First-principles data

MoTe2 (space group P-6m2) was studied in DFT-LDA (remark: doubtful: it includes the strain energy of another functional's geometry), where its E − E_2H equals 10.89 meV/atom.
Within optB88-vdW, WSe2 (space group P6_3mc, no. 186) is found to have an E − E_2H of 3.82 meV/atom.